HSE06 on r2SCAN geometries predicts that an O atom (bonded to 1 In, 1 Ga and 2 Zn; 2.76 Å from the defect) at an O vacancy (charge +2; the missing O was bonded to 1 In, 2 Ga and 1 Zn; nearest metals In at 2.3 Å, Zn at 2.3 Å, Ga at 2.4 Å, Ga at 2.7 Å and Ga at 2.9 Å) in a-InGaZnO4 (remark: such values missed their lab check; a learned potential made the glass; includes a lasting rearrangement of the glass) has a C_Q(¹⁷O) of 1.49 MHz.